Calculated properties

TlPbCl3 [Cmcm]
functional: r2SCAN+rVV10
lowest zone-center optical phonon frequency: 23 cm^-1
maximum zone-center phonon frequency with LO-TO splitting: 233 cm^-1
mean polar phonon frequency: 68 cm^-1

LiLaS2 [R-3m]
functional: r2SCAN+rVV10
lowest zone-center optical phonon frequency: 114 cm^-1
maximum zone-center phonon frequency with LO-TO splitting: 339 cm^-1
frequency of the softest polar mode: 114 cm^-1
zero-frequency birefringence: 0.93

rhombohedral bismuth telluride [R-3m]
functional: r2SCAN+rVV10
lowest zone-center optical phonon frequency: 38 cm^-1
maximum zone-center phonon frequency with LO-TO splitting: 146 cm^-1
mean polar phonon frequency: 66 cm^-1

BiOI (bismuth oxyiodide) [C2/m]
functional: r2SCAN+D4
lowest zone-center optical phonon frequency: 44 cm^-1
maximum zone-center phonon frequency with LO-TO splitting: 588 cm^-1

Li2BaSrN2 [P-3m1]
functional: r2SCAN+rVV10
lowest zone-center optical phonon frequency: -112 cm^-1
maximum zone-center phonon frequency with LO-TO splitting: 505 cm^-1

AsTeI [P3m1]
functional: r2SCAN+rVV10
lowest zone-center optical phonon frequency: 70 cm^-1
maximum zone-center phonon frequency with LO-TO splitting: 220 cm^-1
mean polar phonon frequency: 76 cm^-1

PbGeBr2Cl2 [Pm]
functional: r2SCAN+rVV10
lowest zone-center optical phonon frequency: 33 cm^-1
maximum zone-center phonon frequency with LO-TO splitting: 271 cm^-1
total width Δω of the hyperbolic spectral ranges: 165 cm^-1
frequency of the softest polar mode: 43 cm^-1

Mg2Si (magnesium silicide) [Fm-3m]
functional: r2SCAN+rVV10
lowest zone-center optical phonon frequency: 267 cm^-1
maximum zone-center phonon frequency with LO-TO splitting: 356 cm^-1

rubidium lithium chloride (Rb2LiCl3) [P4/nmm]
functional: r2SCAN+rVV10
lowest zone-center optical phonon frequency: 31 cm^-1
maximum zone-center phonon frequency with LO-TO splitting: 491 cm^-1
mean polar phonon frequency: 46 cm^-1

barium platinum sulfide (BaPtS2) [P4/mbm]
functional: r2SCAN+rVV10
lowest zone-center optical phonon frequency: 52 cm^-1
maximum zone-center phonon frequency with LO-TO splitting: 349 cm^-1

ZnInGaSe4 [I-4]
functional: r2SCAN+rVV10
lowest zone-center optical phonon frequency: 70 cm^-1
maximum zone-center phonon frequency with LO-TO splitting: 279 cm^-1

Sb3S4Cl [C2/m]
functional: r2SCAN+rVV10
lowest zone-center optical phonon frequency: -44 cm^-1
maximum zone-center phonon frequency with LO-TO splitting: 297 cm^-1

Pb2Si2PoO8 [R-3m]
functional: r2SCAN+rVV10
lowest zone-center optical phonon frequency: -119 cm^-1
maximum zone-center phonon frequency with LO-TO splitting: 1095 cm^-1

zinc blende beryllium telluride
functional: r2SCAN+rVV10
lowest zone-center optical phonon frequency: 462 cm^-1
maximum zone-center phonon frequency with LO-TO splitting: 502 cm^-1

potassium zinc phosphide (KZnP) [P6_3/mmc]
functional: r2SCAN+rVV10
lowest zone-center optical phonon frequency: 63 cm^-1
maximum zone-center phonon frequency with LO-TO splitting: 374 cm^-1
mean polar phonon frequency: 173 cm^-1

La2SnS4 [I-42d]
functional: r2SCAN+rVV10
lowest zone-center optical phonon frequency: -55 cm^-1
maximum zone-center phonon frequency with LO-TO splitting: 292 cm^-1